thermal AB-cycle ALD of NbSi<sub>2</sub> (A = Nb(CH<sub>3</sub>O)<sub>5</sub>, B = SiH<sub>3</sub>N(CH<sub>3</sub>)<sub>2</sub>) on Si-terminated NbSi<sub>2</sub>(10-12), doses: 10 Pa for 2 s then 100 Pa for 10 s, with 5 s purges by a mean-field microkinetic model on rev-vdW-DF2 (worse than guessing on published processes) (remark: this model missed its lab check; growth from the precursor alone may be false; the model has no sink for the precursor's carbon, so any that stays limits growth; saturation is unsure, as dense layers rebuild the surface; no growth of NbSi2, with solid C favoured; that may be false, as this functional puts deposition too far uphill) → net growth per cycle (GPC) of Nb at 100 °C 0.00 atoms/nm², net growth per cycle (GPC) of Si at 100 °C 0.020 atoms/nm², net growth per cycle (GPC) of Nb at 300 °C 0.00 atoms/nm², net growth per cycle (GPC) of Si at 300 °C 0.0071 atoms/nm²